{"formula": "elementary step CH2CHCHC* + * → CHCHCHC* + H* on W(110)", "xc": "harmonic transition-state theory on r2SCAN+rVV10//rev-vdW-DF2", "remark": "the same calculation in rev-vdW-DF2 missed its lab check on barriers", "log10 of the forward rate constant in s⁻¹ (200 °C)": 11.4, "log10 of the forward rate constant in s⁻¹ (300 °C)": 11.7, "log10 of the forward rate constant in s⁻¹ (400 °C)": 12.0, "log10 of the backward rate constant in s⁻¹ (300 °C, per site at unit coverages)": 2.7}
{"formula": "reaction MoH2Cp2* → MoHCp2* + H* on Mo(110) precovered with 1.7 (Cp) per nm²", "case": "surface cell area 1.75 nm²", "xc": "harmonic transition-state theory on optB88-vdW//rev-vdW-DF2", "remark": "the same calculation in rev-vdW-DF2 missed its lab check on clean surfaces' barriers; may be too fast, as any rise to the separated fragments isn't counted", "log10 of the forward rate constant in s⁻¹ (200 °C)": 10.0, "log10 of the forward rate constant in s⁻¹ (300 °C)": 10.7, "log10 of the forward rate constant in s⁻¹ (400 °C)": 11.1, "log10 of the reaction probability per collision from the gas (300 °C, if the layer doesn't block it)": 0.0}
{"formula": "bond scission in CH2NC* to give CH2* and CN* on a β-Mo2N(001) slab terminated by Mo and N atoms", "xc": "harmonic transition-state theory on optB88-vdW//rev-vdW-DF2", "remark": "the same calculation in rev-vdW-DF2 missed its lab check on barriers; the program warned about an electronic state", "log10 of the forward rate constant in s⁻¹ (200 °C)": 2.4, "log10 of the forward rate constant in s⁻¹ (300 °C)": 4.4, "log10 of the forward rate constant in s⁻¹ (400 °C)": 5.8}
{"formula": "MoO2Br(ads) → MoO2(ads) + Br(ads) on hexagonal MoSi2(10-11) (Si termination)", "xc": "harmonic transition-state theory on rev-vdW-DF2", "remark": "this method missed its lab check on barriers", "log10 of the forward rate constant in s⁻¹ (200 °C)": 6.1, "log10 of the forward rate constant in s⁻¹ (300 °C)": 7.2, "log10 of the forward rate constant in s⁻¹ (400 °C)": 7.9}